DFT results

Crystal  System  Method  Remark  Result
monoclinic β-Ga2O3 (C2/m) with 4.17% of the Ga atoms replaced by Bi (1.6×10²¹ cm⁻³)  periodic array of neutral dopants, site beside 6 O, at the undoped r2SCAN lattice, second-lowest competing form, moved to the site beside 4 O, site symmetry m  DFT (r2SCAN)  not checked against measurements  energy relative to the preferred form with site symmetry m 0.54 eV; mean radius R_1 of the first coordination shell of Bi 2.129 Å; min. NN distance of Bi 2.104 Å; longest bond length around Bi 2.178 Å; displacement of the Bi atom from its ideal lattice site 0.06 Å
Ir(111) surface with a 1/4 ML (2×2) oxygen overlayer in fcc hollow sites  C atom (in C7H9Ru; bonded to H, 2 C and Ru; one of 4 alike) of the adsorbed product of the step Ru(EtCp)2 → Ru(EtCp)* + EtCp*, surface coverage 0.98 nm⁻²  r2SCAN ΔSCF on r2SCAN+rVV10 geometries  its lab check passed, but had no case like this; the product may have lower forms  C 1s BE (vs. E_F, one-point calibration to experiment) 284.34 eV